First-principles data

Task: estimate the HSE06 ΔSCF on r²SCAN geometries result for S on O's site next to interstitial O in α-quartz SiO2 [P3221] (charge -2, atom: S with 1 Si at 1.97 Å, part of the defect) (remark: such values missed their lab check, which had only other elements).
Answer: S 2p XPS chemical shift vs. S on the O site (q = 0) -4.10 eV

Q: What does r²SCAN ΔSCF give for phosphorus replacing sulfur in molybdenite (MoS2) [P6_3/mmc] (2H polytype, at the measured lattice, charge -1, atom: S with 3 Mo at 2.39 Å, 3.2 Å from the defect) (remark: such values missed their lab check, which had only other elements)?
A: The ΔBE(S 2p) vs. defect-free bulk is -0.47 eV, the initial-state term of ΔE_B(S 2p) (defective minus perfect crystal) is -0.49 eV and the final-state relaxation contribution to the S 2p BE shift from the perfect-lattice value is 0.02 eV.

Q: What does PBEsol ΔSCF on r²SCAN geometries give for the vacancy–vacancy complex (V_S–V_S) in tungstenite (WS2) [P6_3/mmc] (2H polytype, at the measured lattice, charge 0, atom: S with 3 W at 2.39 to 2.44 Å, 3.0 Å from the defect) (remark: such values missed their lab check, which had only other elements)?
A: The ΔBE(S 2p) vs. defect-free bulk is 0.07 eV.

Q: What does PBEsol ΔSCF on r²SCAN geometries give for the fluorine–sulfur complex (F_i–S_O) in baddeleyite-type HfO2 (charge -1, on the O site with 3 Hf at 2.04 to 2.14 Å, atom: S with 4 Hf at 2.41 to 2.73 Å, 1 F at 2.61 Å and 9 O at 2.61 to 3.06 Å, part of the defect) (remark: such values missed their lab check, which had only other elements)?
A: The S 2p XPS chemical shift vs. S on the O site (q = 0) is -0.29 eV.

Task: estimate the PBEsol ΔSCF on r²SCAN geometries result for the antimony–sulfur complex (Sb_Si–S_Si) in diamond cubic Si [Fd-3m] (charge +1, atom: S with 3 Si at 2.29 Å, part of the defect) (remark: such values missed their lab check, which had only other elements; one k-point can split like atoms by about 0.3 eV; less sure, as charge may have moved towards the hole).
Answer: S 2p XPS chemical shift vs. S on the Si site (q = 0) 0.12 eV

Q: What does PBEsol ΔSCF on r²SCAN geometries give for the sulfur–nitrogen complex (S_O–N_O) in wurtzite ZnO [P6_3mc] (charge -1, atom: S with 4 Zn at 2.22 to 2.27 Å, part of the defect) (remark: such values missed their lab check, which had only other elements)?
A: The S 2p XPS chemical shift vs. S on the O site (q = 0) is -0.45 eV.